| Formula | Symmetry | Theory | Crystal density [g/cm3] | E_compound − E_competing phases [meV/atom] | Cohesive energy [eV per atom] | DOS at EF [per eV per atom] |
|---|---|---|---|---|---|---|
| Zr2PtIn8 | P4/mmm, tetragonal | r2SCAN meta-GGA | 8.79 | 74 | 3.63 | 0.37 |